abstraction Ga(CH3)3(g) + O(g) → Ga(CH2)(CH3)2(g) + OH(g) / ωB97M-V//ωB97X-D3(BJ) / Eckart tunneling factor at the highest transition state (100 °C): 1 / Eckart tunneling factor at the highest transition state (200 °C): 1 / Eckart tunneling factor at the highest transition state (300 °C): 1 / Eckart tunneling factor at the highest transition state (400 °C): 1
the gas-phase protolysis Sc(N(CH3)2)3 + N2H4 → Sc(N(CH3)2)2(NH2NH) + HN(CH3)2 / ωB97M-V//ωB97X-D3(BJ) / Eckart tunneling factor at the highest transition state (100 °C): 1 / Eckart tunneling factor at the highest transition state (200 °C): 1 / Eckart tunneling factor at the highest transition state (300 °C): 1 / Eckart tunneling factor at the highest transition state (400 °C): 1
exchange reaction MoOF4(g) + Al(C2H5)3(g) → MoO(C2H5)F3(g) + Al(C2H5)2F(g) / ωB97M-V//ωB97X-D3(BJ) / Eckart tunneling factor at the highest transition state (100 °C): 1 / Eckart tunneling factor at the highest transition state (200 °C): 1 / Eckart tunneling factor at the highest transition state (300 °C): 1 / Eckart tunneling factor at the highest transition state (400 °C): 1
protonolysis reaction WCl4I(g) + HI(g) → WCl3I2(g) + HCl(g) / ωB97M-V//ωB97X-D3(BJ) / Eckart tunneling factor at the highest transition state (100 °C): 1.3 / Eckart tunneling factor at the highest transition state (200 °C): 1.2 / Eckart tunneling factor at the highest transition state (300 °C): 1.1 / Eckart tunneling factor at the highest transition state (400 °C): 1.1
exchange reaction MoOF4(g) + BCl3(g) → MoOClF3(g) + BCl2F(g) / ωB97M-V//ωB97X-D3(BJ) / Eckart tunneling factor at the highest transition state (100 °C): 1 / Eckart tunneling factor at the highest transition state (200 °C): 1 / Eckart tunneling factor at the highest transition state (300 °C): 1 / Eckart tunneling factor at the highest transition state (400 °C): 1
gas-phase ligand exchange via proton transfer Ti(CH3)Cl3 + HN(CH3)2 → Ti(N(CH3)2)(CH3)Cl2 + HCl / ωB97M-V//ωB97X-D3(BJ) / Eckart tunneling factor at the highest transition state (100 °C): 1.2 / Eckart tunneling factor at the highest transition state (200 °C): 1.1 / Eckart tunneling factor at the highest transition state (300 °C): 1.1 / Eckart tunneling factor at the highest transition state (400 °C): 1.1
protonolysis reaction PtClF(CO)2(g) + HF(g) → PtF2(CO)2(g) + HCl(g) / ωB97M-V//ωB97X-D3(BJ) / Eckart tunneling factor at the highest transition state (100 °C): 1.1 / Eckart tunneling factor at the highest transition state (200 °C): 1 / Eckart tunneling factor at the highest transition state (300 °C): 1 / Eckart tunneling factor at the highest transition state (400 °C): 1
protonolysis reaction Ga(CH3)3(g) + CH3CH2OH(g) → Ga(CH3CH2O)(CH3)2(g) + CH4(g) / ωB97M-V//ωB97X-D3(BJ) / Eckart tunneling factor at the highest transition state (100 °C): 3.6 / Eckart tunneling factor at the highest transition state (200 °C): 2.2 / Eckart tunneling factor at the highest transition state (300 °C): 1.7 / Eckart tunneling factor at the highest transition state (400 °C): 1.5
the gas-phase protolysis Sc(acac)3 + HI → Sc(acac)2I + Hacac, Hacac: acetylacetone (enol), acac: acetylacetonate / ωB97M-V//ωB97X-D3(BJ) / Eckart tunneling factor at the highest transition state (100 °C): 1 / Eckart tunneling factor at the highest transition state (200 °C): 1 / Eckart tunneling factor at the highest transition state (300 °C): 1 / Eckart tunneling factor at the highest transition state (400 °C): 1
the gas-phase silylation WH2Cp2 + Si2Cl6 → WH(SiCl3)Cp2 + SiHCl3 / ωB97M-V//ωB97X-D3(BJ) / Eckart tunneling factor at the highest transition state (100 °C): 1 / Eckart tunneling factor at the highest transition state (200 °C): 1 / Eckart tunneling factor at the highest transition state (300 °C): 1 / Eckart tunneling factor at the highest transition state (400 °C): 1
gas-phase ligand exchange Rh(C2H4)2(acac) + AlCl3 → Rh(C2H4)2Cl + Al(acac)Cl2, acac: acetylacetonate / ωB97M-V//ωB97X-D3(BJ) / Eckart tunneling factor at the highest transition state (100 °C): 1 / Eckart tunneling factor at the highest transition state (200 °C): 1 / Eckart tunneling factor at the highest transition state (300 °C): 1 / Eckart tunneling factor at the highest transition state (400 °C): 1
protonolysis reaction GeCl3OCH3(g) + CH3OH(g) → GeCl2(OCH3)2(g) + HCl(g) / ωB97M-V//ωB97X-D3(BJ) / Eckart tunneling factor at the highest transition state (100 °C): 1 / Eckart tunneling factor at the highest transition state (200 °C): 1 / Eckart tunneling factor at the highest transition state (300 °C): 1 / Eckart tunneling factor at the highest transition state (400 °C): 1
protonolysis reaction SnCl3I(g) + HI(g) → SnCl2I2(g) + HCl(g) / ωB97M-V//ωB97X-D3(BJ) / Eckart tunneling factor at the highest transition state (100 °C): 1.4 / Eckart tunneling factor at the highest transition state (200 °C): 1.2 / Eckart tunneling factor at the highest transition state (300 °C): 1.1 / Eckart tunneling factor at the highest transition state (400 °C): 1.1
exchange reaction Co(CH2CHCH2)(CO)3(g) + AlH(CH3)2(g) → CoH(CO)3(g) + Al(CH2CHCH2)(CH3)2(g) / ωB97M-V//ωB97X-D3(BJ) (ωB97X-V for some structures) / Eckart tunneling factor at the highest transition state (100 °C): 1 / Eckart tunneling factor at the highest transition state (200 °C): 1 / Eckart tunneling factor at the highest transition state (300 °C): 1 / Eckart tunneling factor at the highest transition state (400 °C): 1